DFT results

1T-molybdenum ditelluride (P-3m1, No. 164)
functional: rVV10
density of states within about 0.2 eV of the Fermi level: 0.447 states/eV per atom
mean Fermi velocity: 3.115 10⁵ m/s
energy relative to the trigonal prismatic (2H) structure: 168.9 meV/atom

L21 ScCu2In, biaxial ε∥ = -1%, (001) plane
functional: HSE06 hybrid DFT
density of states within about 0.2 eV of the Fermi level: 0.281 states/eV per atom
mean Fermi velocity: 7.362 10⁵ m/s
energy relative to the unstrained cell: 1.337 meV/atom
mean in-plane stress, positive in tension: -1.259 GPa

BaNiSe3 (P63/mmc, No. 194)
functional: DFT (PBEsol)
density of states within about 0.2 eV of the Fermi level: 0.756 states/eV per atom

MgHfPtZn (F-43m, No. 216), biaxial ε∥ = +0.75%, (001) plane
functional: LDA (VWN)
density of states within about 0.2 eV of the Fermi level: 0.467 states/eV per atom
mean Fermi velocity: 4.302 10⁵ m/s

SrSi (Pnma)
functional: PBEsol+SOC
density of states within about 0.2 eV of the Fermi level: 0.328 states/eV per atom

ordered Hf0.5Zr0.5N (P4/mmm, No. 123)
functional: r2SCAN meta-GGA
density of states within about 0.2 eV of the Fermi level: 0.306 states/eV per atom
mean Fermi velocity: 10.20 10⁵ m/s
Drude plasma energy (mean over directions): 9.107 eV
Drude plasma energy (in the basal plane): 9.105 eV
Drude plasma energy (along c): 9.110 eV
resistivity times mean free path, ρλ (mean over directions): 6.587 10⁻¹⁶ Ω m²

Li2Al (Cmcm)
functional: HSE06 hybrid DFT
density of states within about 0.2 eV of the Fermi level: 0.213 states/eV per atom

VCo3Ga2 (P4/mmm, No. 123)
functional: HSE06 hybrid DFT
density of states within about 0.2 eV of the Fermi level: 0.369 states/eV per atom

ZnPt2In (Cmcm, No. 63)
functional: HISS
density of states within about 0.2 eV of the Fermi level: 0.185 states/eV per atom

AgInSn2 (P4/mmm), +2.25% shear strain between [100] and [001]
functional: DFT (PBEsol)
density of states within about 0.2 eV of the Fermi level: 0.388 states/eV per atom
mean Fermi velocity: 9.518 10⁵ m/s
energy relative to the unstrained cell: -0.164 meV/atom
shear stress: 0.018 GPa

GaInSb2Te6 (Imm2)
functional: optB86b-vdW
density of states within about 0.2 eV of the Fermi level: 0.445 states/eV per atom

Ca4GeAs (P4/mmm, No. 123), at the lattice parameters of Ca4SnAs
functional: DFT (PBEsol)
density of states within about 0.2 eV of the Fermi level: 0.487 states/eV per atom
Drude plasma energy (mean over directions): 2.526 eV
Drude plasma energy (in the basal plane): 2.450 eV
Drude plasma energy (along c): 2.672 eV
resistivity times mean free path, ρλ (mean over directions): 30.29 10⁻¹⁶ Ω m²
resistivity times mean free path, ρλ (in the basal plane): 32.83 10⁻¹⁶ Ω m²

RhAg4 (I4/m)
functional: DFT (PBEsol)
density of states within about 0.2 eV of the Fermi level: 0.480 states/eV per atom

MgSc2O (R3m, No. 160)
functional: r²SCAN+SOC
density of states within about 0.2 eV of the Fermi level: 0.731 states/eV per atom

BiCu2Sn4 (R-3m, No. 166)
functional: rVV10
remark: doubtful
density of states within about 0.2 eV of the Fermi level: 0.447 states/eV per atom

MoSSe (P21/m, No. 11), at the lattice parameters of ZrSSe
functional: DFT-LDA
density of states within about 0.2 eV of the Fermi level: 0.935 states/eV per atom

ordered CdSe0.8Te0.2 (I4/mmm, No. 139)
functional: r²SCAN+SOC
density of states within about 0.2 eV of the Fermi level: 0.129 states/eV per atom

LaZn2GaAl (Imm2, No. 44)
functional: MS2
density of states within about 0.2 eV of the Fermi level: 0.283 states/eV per atom

ZrPtAg2 (Cmcm, No. 63), at the lattice parameters of ZrPtPd2
functional: HSE06 hybrid DFT
density of states within about 0.2 eV of the Fermi level: 0.485 states/eV per atom

MgCuAl (Cmcm, No. 63)
functional: GAM
remark: doubtful: it relaxed to a cell whose proportions differ from the given one's by over 8%
density of states within about 0.2 eV of the Fermi level: 0.356 states/eV per atom

Ag3Al (Pm-3m, No. 221), at the lattice parameters of Ag3In
functional: HSE06 hybrid DFT
density of states within about 0.2 eV of the Fermi level: 0.255 states/eV per atom
mean Fermi velocity: 13.46 10⁵ m/s

tricopper antimonide (P63/mmc, No. 194)
functional: r2SCAN meta-GGA
density of states within about 0.2 eV of the Fermi level: 0.255 states/eV per atom

BaAu3Si (I4mm, No. 107)
functional: DFT (PBEsol)
density of states within about 0.2 eV of the Fermi level: 0.400 states/eV per atom
Drude plasma energy (mean over directions): 4.080 eV
Drude plasma energy (in the basal plane): 4.034 eV
Drude plasma energy (along c): 4.169 eV
resistivity times mean free path, ρλ (mean over directions): 18.17 10⁻¹⁶ Ω m²
resistivity times mean free path, ρλ (in the basal plane): 17.97 10⁻¹⁶ Ω m²

ZrV4W (F-43m)
functional: HSE06 hybrid DFT
density of states within about 0.2 eV of the Fermi level: 1.127 states/eV per atom
elastic constant C11: 172.1 GPa
elastic constant C12: 225.2 GPa
elastic constant C44: 27.21 GPa